titanite-type CaGe2O5 (C2/c) by r2SCAN meta-GGA -> centroid of the Ca-projected phonon DOS 217 cm-1, centroid of the Ge-projected phonon DOS 293 cm-1, centroid of the O-projected phonon DOS 482 cm-1
In2IrO6 (P42/mnm) by r2SCAN meta-GGA -> centroid of the In-projected phonon DOS 164 cm-1, centroid of the Ir-projected phonon DOS 209 cm-1, centroid of the O-projected phonon DOS 446 cm-1
Sr2PdH4 (Pnma) by r2SCAN meta-GGA -> centroid of the Sr-projected phonon DOS 111 cm-1, centroid of the Pd-projected phonon DOS 104 cm-1, centroid of the H-projected phonon DOS 788 cm-1
Ba3Ta2MoO9 (P-3m1) by r²SCAN+U -> centroid of the Ba-projected phonon DOS 106 cm-1, centroid of the Ta-projected phonon DOS 178 cm-1, centroid of the Mo-projected phonon DOS 235 cm-1, centroid of the O-projected phonon DOS 400 cm-1
BaMn(PO4)2 (C2/m) by r²SCAN+U -> centroid of the Ba-projected phonon DOS 91 cm-1, centroid of the Mn-projected phonon DOS 354 cm-1, centroid of the P-projected phonon DOS 631 cm-1, centroid of the O-projected phonon DOS 513 cm-1
InB5O8(OH)2 (C2) by r2SCAN meta-GGA -> centroid of the In-projected phonon DOS 164 cm-1, centroid of the H-projected phonon DOS 1455 cm-1, centroid of the B-projected phonon DOS 849 cm-1, centroid of the O-projected phonon DOS 601 cm-1
ZrP2S7 (Fddd) by r²SCAN+rVV10 -> centroid of the Zr-projected phonon DOS 169 cm-1, centroid of the P-projected phonon DOS 409 cm-1, centroid of the S-projected phonon DOS 256 cm-1
Y2FeCrO6 (P21/c) by r²SCAN+U -> centroid of the Y-projected phonon DOS 182 cm-1, centroid of the Fe-projected phonon DOS 256 cm-1, centroid of the Cr-projected phonon DOS 322 cm-1, centroid of the O-projected phonon DOS 429 cm-1
NZP-type BaZr4(PO4)6 by r2SCAN meta-GGA -> centroid of the Ba-projected phonon DOS 77 cm-1, centroid of the Zr-projected phonon DOS 233 cm-1, centroid of the P-projected phonon DOS 654 cm-1, centroid of the O-projected phonon DOS 499 cm-1
MgNiO3 (R-3) by r²SCAN+U -> centroid of the Mg-projected phonon DOS 335 cm-1, centroid of the Ni-projected phonon DOS 370 cm-1, centroid of the O-projected phonon DOS 499 cm-1
Pt2Te3 (R-3m) by r²SCAN+rVV10 -> centroid of the Pt-projected phonon DOS 123 cm-1, centroid of the Te-projected phonon DOS 128 cm-1
SrCr2P2 (I4/mmm) by r2SCAN meta-GGA -> centroid of the Sr-projected phonon DOS 104 cm-1, centroid of the Cr-projected phonon DOS 210 cm-1, centroid of the P-projected phonon DOS 265 cm-1
calcium ferrite-type CaAl2O4 (Pnma) by r2SCAN meta-GGA -> centroid of the Ca-projected phonon DOS 277 cm-1, centroid of the Al-projected phonon DOS 413 cm-1, centroid of the O-projected phonon DOS 496 cm-1
Y3WO6(BO3) (P63) by r2SCAN meta-GGA -> centroid of the Y-projected phonon DOS 181 cm-1, centroid of the W-projected phonon DOS 200 cm-1, centroid of the B-projected phonon DOS 922 cm-1, centroid of the O-projected phonon DOS 465 cm-1
K3Pb2PaS6 (C2/m) by r²SCAN+rVV10 -> centroid of the K-projected phonon DOS 122 cm-1, centroid of the Pb-projected phonon DOS 62 cm-1, centroid of the Pa-projected phonon DOS 113 cm-1, centroid of the S-projected phonon DOS 198 cm-1
La3VO5(OH)3 (P21/m) by r²SCAN+U -> centroid of the La-projected phonon DOS 138 cm-1, centroid of the V-projected phonon DOS 367 cm-1, centroid of the O-projected phonon DOS 376 cm-1, centroid of the H-projected phonon DOS 1577 cm-1
MnO(SeO4) (C2/c) by r²SCAN+U -> centroid of the Mn-projected phonon DOS 322 cm-1, centroid of the Se-projected phonon DOS 333 cm-1, centroid of the O-projected phonon DOS 461 cm-1
NaTl2RhF6 (Fm-3m) by r2SCAN meta-GGA -> centroid of the Na-projected phonon DOS 214 cm-1, centroid of the Tl-projected phonon DOS 46 cm-1, centroid of the Rh-projected phonon DOS 252 cm-1, centroid of the F-projected phonon DOS 264 cm-1
MgBeO2 (Pna21) by r2SCAN meta-GGA -> centroid of the Mg-projected phonon DOS 363 cm-1, centroid of the Be-projected phonon DOS 648 cm-1, centroid of the O-projected phonon DOS 497 cm-1
K2MnU3O11 (R-3c) by r²SCAN+U -> centroid of the K-projected phonon DOS 132 cm-1, centroid of the Mn-projected phonon DOS 166 cm-1, centroid of the U-projected phonon DOS 157 cm-1, centroid of the O-projected phonon DOS 376 cm-1
ZnFeIrO6 (P-31c) by r²SCAN+U -> first moment of the normalized phonon density of states 360 cm-1, Debye temp. (from avg. phonon frequency) 691 K, widest phononic band gap 12 cm-1, vibrational energy at 0 K 67.0 meV/atom, specific heat capacity at constant volume c_V (T = 298 K) 0.417 kJ/(kg K)
NiFeTa4O12 (Cmmm) by r²SCAN+U -> centroid of the Ni-projected phonon DOS 203 cm-1, centroid of the Fe-projected phonon DOS 198 cm-1, centroid of the Ta-projected phonon DOS 167 cm-1, centroid of the O-projected phonon DOS 455 cm-1
half-Heusler ZrRuSb by r2SCAN meta-GGA -> centroid of the Zr-projected phonon DOS 139 cm-1, centroid of the Ru-projected phonon DOS 145 cm-1, centroid of the Sb-projected phonon DOS 132 cm-1
LiY2Ti2O5S2 (Immm) by r2SCAN meta-GGA -> centroid of the Li-projected phonon DOS 361 cm-1, centroid of the Y-projected phonon DOS 152 cm-1, centroid of the Ti-projected phonon DOS 308 cm-1, centroid of the O-projected phonon DOS 399 cm-1, centroid of the S-projected phonon DOS 238 cm-1